Computed values

| formula | space group | theory | Ga EFG V<sub>zz</sub> [10²¹ V/m²] | field-gradient asymmetry (V<sub>xx</sub> − V<sub>yy</sub>)/V<sub>zz</sub> at the Ga nucleus | ν<sub>NQR</sub>(⁶⁹Ga) [MHz] | C<sub>Q</sub>(⁶⁹Ga) [MHz] |
|---|---|---|---|---|---|---|
| Cs<sub>3</sub>AgZnGaSb<sub>3</sub> | Pmn2<sub>1</sub> | r2SCAN meta-GGA | 2.55 | 0.87 | 5.90 | 10.56 |